Formula; Space group; System; Functional; Surface energy [J/m2]
La4ThSb5; I4/m; (100) surface; DFT-PBEsol; 0.8
(101)-oriented BaBiO₄B surface; Pnma; -; r2SCAN+rVV10; 0.5
(101)-oriented CrV₁₂Si₃ surface; Pmmm; -; DFT-r2SCAN; 2.5
(112̄0)-oriented Ti₆Si₂B surface; P6̄2m; -; DFT-r2SCAN; 2.4